Computed values

Within r²SCAN+rVV10, CsHg2I5 in R32 is found to have a ρ of 5.58 g/cm3, an energy relative to competing phases of 27 meV atom⁻¹ and an energy of cohesion of 1.88 eV per atom.
Within DFT-r2SCAN, Lu2PaS4 in P2/m (no spin) is found to have a ρ of 7.46 g/cm3, an energy of cohesion of 5.92 eV per atom and an electronic density of states at the Fermi level N(EF) of 0.982 per eV per atom.
Within DFT-r2SCAN, orthorhombic Sr2CuO2F2 in Cmce is found to have a ρ of 5.17 g/cm3 and an energy of cohesion of 5.01 eV per atom.
Within DFT-r2SCAN, tetragonal RuCdSn4 in I4/mcm is found to have a ρ of 8.55 g/cm3, an energy relative to competing phases of 52 meV atom⁻¹, an energy of cohesion of 3.44 eV per atom and an electronic density of states at the Fermi level N(EF) of 0.22 per eV per atom.